Calculated properties

HSE03 run on Ag2AuIn2Pd2 [C2/m, monoclinic], (110) slab, 11.3 Å thin film finished: calculated bandgap = 0.00 eV